Computed values

Co8Ru4W2MoNb (I4mm); SevenNet-l3i5 (machine-learned potential); lowest ω_opt(Γ) (< 0 if imaginary) -59.39 cm^-1
Pt7Pd2 (P-62m); DFT (r2SCAN); density of states within about 0.2 eV of the Fermi energy 1.781 states/eV per atom; isotropic shear modulus μ (Hill approximation) 27.64 GPa; E_Hill 79.92 GPa; single-crystal elastic constant C11 294.9 GPa; single-crystal elastic constant C12 268.7 GPa; single-crystal elastic constant C13 158.0 GPa
FeNa2Br4 (Cmmm), parallel spins; HSEsol; highest spin moment of any atom 3.635 Bohr magnetons
Zr2TaMn3 (P4/mmm), +1.6% uniaxial strain along [001]; SevenNet-l3i5 (machine-learned potential); strain energy 1.247 meV atom⁻¹; uniaxial normal stress (compression negative) 1.537 GPa
ZnNi3O7 (R-3), biaxial ε_∥ = -1%, (0001) plane; DFT (r2SCAN); conduction-band effective mass 1.44 m₀
hexagonal C40 titanium disilicide, uniaxial strain ε = +1.5% along [1-100]; HSEsol; calculated E_gap 0.00 eV; vs experiment: unstrained TiSi2 (ε): band gap = 0 eV (metallic, no gap)
ordered HgGeP0.5As1.5 (Pc); SevenNet-l3i5 (machine-learned potential); incompressibility 59 GPa
Al4CuMnSc2 (Amm2); DFT (r2SCAN); density of states within about 0.2 eV of the Fermi energy 0.502 states/eV per atom; spin polarisation in the vicinity of the Fermi level -37.39 %; highest spin moment of any atom 2.836 Bohr magnetons